Calculated properties

Formula & Case & Functional & Remark & net Bader charge of H [e] \\
\hline
substitutional hydrogen on an oxygen site, H_O, in amorphous indium gallium magnesium oxide (In:Ga:Mg = 1:1:1) & charge state 0, H bonded to In (1.81 Å) and Mg (2.00 Å), closest O 2.54 Å away from H & r²SCAN & a learned potential made the glass & -0.53 \\